r2SCAN predicts that Ti$_{13}$Nb$_3$As$_{12}$ (R3) (remark: the magnetic order is undecided) has a net magnetic moment μ of 0.01 μB/atom.
r2SCAN gives W$_2$CoB$_2$ (Immm) a net magnetic moment μ of 0.00 μB/atom.